First-principles data

Formula; Case; Method; Remark; Result
freestanding (111)-oriented monoclinic ZrO2 (P21/c) thin film with a thickness of 5 cation layers; biaxially strained by +3%, no adsorbates; r2SCAN+rVV10; not checked against measurements; "avg. bond length of surface O (CN = 2) 2.04 Å; average Bader charge of 2-fold coordinated surface O -1.29 e; avg. bond length of surface O (CN = 3) 2.15 Å; average Bader charge of 3-fold coordinated surface O -1.32 e; avg. bond length of surface O (CN = 4) 2.25 Å; average Bader charge of 4-fold coordinated surface O -1.35 e"
unsupported 5-cation-layer (111) slab cleaved from ferroelectric o-Hf0.5Zr0.5O2 (Pca21); polar axis c, Hf and Zr in alternate planes, in-plane lattice relaxed, with areas as cut, bare; r2SCAN+rVV10; not checked against measurements; "⟨M–O⟩ bond length of 2-coordinated O at the positive polar (P⁺) termination 2.02 Å; avg. Bader charge of O (CN = 2, +P surface) -1.28 e; ⟨M–O⟩ bond length of 3-coordinated O at the positive polar (P⁺) termination 2.16 Å; avg. Bader charge of O (CN = 3, +P surface) -1.34 e; ⟨M–O⟩ bond length of 4-coordinated O at the positive polar (P⁺) termination 2.17 Å; avg. Bader charge of O (CN = 4, +P surface) -1.35 e"
a free-standing (011) film of 8 cation layers cut from polar orthorhombic (Pca21) HfO2; polar axis c, with 1 × (NH2⁻ added on the positive face and H⁺ added on the negative face) per 37 Å² cell; r2SCAN+rVV10; not checked against measurements; "average bond length of 2-fold coordinated O at the negative polar surface 2.05 Å; mean QTAIM charge of O coordinated by 2 cations at the negative-polarization surface -1.31 e; average bond length of 3-fold coordinated O at the negative polar surface 2.11 Å; mean QTAIM charge of O coordinated by 3 cations at the negative-polarization surface -1.31 e; average cation–OH bond length for 2-fold coordinated OH on the negative polar surface 2.19 Å; average Bader charge of OH coordinated to 2 cations on the negatively polarized surface -0.71 e"